PET-OMat-S (machine-learned potential) predicts that tetragonal Sr5Se4Te (I4/m) has a lowest optical phonon at the zone centre (negative if imaginary) of 62.48 cm⁻¹.